Calculated properties

| Crystal | Space group | Method | V/N [Å³ per atom] |
|---|---|---|---|
| famatinite-type InGa3P4 | I-42m | DFT (r2SCAN) | 21.5 |
| Ni2ThP2 | #62 | DFT (r2SCAN) | 15.8 |
| ZrNiSe2 | #156 | r²SCAN+rVV10 | 19.3 |
| trisodium orthovanadate (Na3VO4) | #121 | DFT (r2SCAN) | 13.7 |
| CuY3GeO7 | #173 | DFT (r2SCAN) | 12.2 |
| ScBiO2Br2 | #51 | r²SCAN+rVV10 | 19.7 |
| TlPN2 | I-42d | r²SCAN+rVV10 | 12.9 |
| chromium thiochloride (CrSCl) | #31 | r²SCAN+rVV10 | 18.9 |
| NaSi2P5 | #12 | r²SCAN+rVV10 | 21.8 |
| WPO4N | #36 | DFT (PBEsol) | 14.4 |
| In2ScLiF6 | #225 | r²SCAN+rVV10 | 14.1 |
| Co3RhN | Pm-3m | DFT (r2SCAN) | 10.7 |